Calculated properties

According to PBEsol+SOC, tetragonal Ag₂ZnSiTe₄ (I4̄) has a theoretical bandgap of 0.43 eV.
At the vdW-DF-cx level, KLaSn2O6 (P4/mmm) (+2.4% uniaxial strain along [100]) shows a theoretical bandgap of 0.69 eV.
At the MGGAC level, tetragonal Mn₂CoSi (I4/mmm) (remark: doubtful) shows a theoretical bandgap of 0.00 eV.
According to GGA-PBEsol, hexagonal TiFeSi (P6₃/mmc) (using the TiFeGe cell parameters) has a theoretical bandgap of 0.00 eV.
According to r2SCANh, tetragonal Cd₄SnSe₅ (I4̄) has a theoretical bandgap of 1.95 eV.
At the GGA-PBEsol level, tetragonal CuAgHgSnTe₄ (I4̄) shows a theoretical bandgap of 0.00 eV.
According to HSE, monoclinic RhGeS (P2₁/c) has a theoretical bandgap of 0.23 eV.
At the GGA-PBEsol level, A-type yttrium(III) oxide (P3̄m1) (under uniaxial strain of -2% in the [112̄0] direction) shows a theoretical bandgap of 4.17 eV. Experiment gives unstrained Y2O3 (cubic, Ia-3) a band gap of 5.6 eV.
At the HISS+SOC level, Sc3Pd2In4 (P-6) shows a theoretical bandgap of 0.00 eV.
According to HSE, monoclinic InGaAl₂N₃P (Cm) has a theoretical bandgap of 0.62 eV.
At the MN15 level, anticotunnite lithia ((100) plane strained biaxially by -3%) shows a theoretical bandgap of 9.97 eV. Experimentally, unstrained Li2O (Fm-3m) has a band gap of 8.0 eV (single crystal).
According to r²SCAN, tetragonal SrPtTl₆ (P4/mmm) has a theoretical bandgap of 0.00 eV.
According to AM05, tetragonal BaSe₂S (P4̄2₁m) has a theoretical bandgap of 0.95 eV.
At the HSE level, B2 NiMn (under uniaxial strain of +1% in the [001] direction) shows a theoretical bandgap of 0.00 eV. Experimentally, unstrained NiMn (L1_0, P4/mmm) has a band gap of 0 eV (a metal, no gap).
According to HSE, CaLaSe2 (P4/mmm) (-0.75% biaxial strain in the (001) plane) has a theoretical bandgap of 0.00 eV.
At the WC level, monoclinic Ag₂PdSn (P2₁/m) (+4.5% shear, axes [010] and [100]) shows a theoretical bandgap of 0.00 eV.
At the GW (G0W0@r2SCAN) level, K3Au2Br5 (I4/mmm) shows a theoretical bandgap of 1.12 eV.
At the B3LYP level, monoclinic MnSn₂O₂Cl₂ (C2/m) (120° spin spiral) shows a theoretical bandgap of 3.69 eV.
At the GGA-PBEsol level, monoclinic PdNiSi₂ (P2₁/m) (6 GPa) shows a theoretical bandgap of 0.00 eV.
At the DFT-LDA level, Ca3In2O6 (I4/mmm) shows a theoretical bandgap of 1.04 eV.
According to r2SCAN+SOC, orthorhombic VPd₂ (Immm) ((010) plane strained biaxially by -2%) has a theoretical bandgap of 0.00 eV.
At the HSE level, cubic Y₃Tl (Pm3̄m) ((111) plane strained biaxially by -0.75%) shows a theoretical bandgap of 0.00 eV.
At the TPSS level, tetragonal strontium metatantalate (P4/mmm) shows a theoretical bandgap of 2.20 eV. Experiment gives SrTa2O6 (orthorhombic, Pnma) a band gap of 4.4 eV.
According to r2SCAN+D3(BJ), orthorhombic antimony selenide iodide (Pnma) ((001) plane strained biaxially by +2.25%) has a theoretical bandgap of 1.61 eV. When unstrained SbSeI (Pnma) is measured, the optical gap is 1.63 eV (optical absorption).